Calculated properties

We ran MACE-MPA-0 (machine-learned potential) on Sn7S5Se2 [C2/m, #12] and found that its cell volume per atom is 25.9 Å³/atom. When Ti5Al2CN2 [R-3m] is calculated with MACE-MPA-0 (machine-learned potential), the cell volume per atom is 12.7 Å³/atom. We ran MACE-MPA-0 (machine-learned potential) on ZrWCoSi2 [I-4m2, #119] (+3% biaxial strain in the (001) plane) and found that its cell volume per atom is 15.8 Å³/atom. When MnAu4Mg3 [I4/mmm, #139] (+0.75% biaxial strain in the (001) plane) is calculated with r²SCAN, the cell volume per atom is 17.2 Å³/atom.